Task: estimate the r2SCAN+D4 result for 1T-TiSe2.
Answer: particle elongation (Gibbs–Wulff construction) 1, flatness of the equilibrium crystal habit 3.58, Wulff area fraction of the main facet family 63 %, area-averaged γ of the equilibrium crystal shape (ECS) 0.30 J m-2, ΔE_f (5 nm particle) -1.236 eV per atom and sphericity (Wulff construction) 0.71

Task: estimate the r2SCAN result for Zn2AgBO4 [I-42m].
Answer: particle elongation (Gibbs–Wulff construction) 1, flatness of the equilibrium crystal habit 1.11, Wulff area fraction of the main facet family 42 %, area-averaged γ of the equilibrium crystal shape (ECS) 0.925 J m-2, ΔE_f (5 nm particle) -1.549 eV per atom and sphericity (Wulff construction) 0.92

Q: What does r2SCAN give for Sc7Si2Te2 [Imm2]?
A: The particle elongation (Gibbs–Wulff construction) is 1.29, the flatness of the equilibrium crystal habit is 1.108, the Wulff area fraction of the main facet family is 28 %, the area-averaged γ of the equilibrium crystal shape (ECS) is 0.98 J m-2, the ΔE_f (5 nm particle) is -0.693 eV per atom and the sphericity (Wulff construction) is 0.94.

Q: What does r2SCAN give for Hf3Ge [P42/n]?
A: The particle elongation (Gibbs–Wulff construction) is 1.02, the flatness of the equilibrium crystal habit is 1, the Wulff area fraction of the main facet family is 18.7 %, the area-averaged γ of the equilibrium crystal shape (ECS) is 2.00 J m-2, the ΔE_f (5 nm particle) is -0.207 eV per atom and the sphericity (Wulff construction) is 0.97.